Simulation summary

compound	system	theory	remark	adsorbate-modified work function [eV]
uncovered (110) face of molybdenum	adsorbed product of the step Ru(dmbd)(CO)3 → Ru(dmbd)(CO)2* + CO* (dmbd = 2,3-dimethylbutadiene), surface coverage 0.89 nm⁻²	r2SCAN on r2SCAN+rVV10 geometries	the product may have lower forms	4.13
uncovered (111) face of iridium	intact adsorbed Hf(NMe2)4, surface coverage 0.98 nm⁻²	r2SCAN on r2SCAN+rVV10 geometries	-	3.99
uncovered (111) face of rhodium	intact adsorbed HBr, surface coverage 1.01 nm⁻²	r2SCAN on r2SCAN+rVV10 geometries	at best metastable, as a reacted form is lower	4.59
fully oxygen-covered TiN(111), with the O adatoms extending the N sublattice and a third of them carrying H	adsorbed product of the step O-H* + HfCl4 → O-HfCl3* + HCl, surface coverage 1.08 nm⁻²	r2SCAN on r2SCAN+rVV10 geometries	an idealized termination; the product may have lower forms	5.54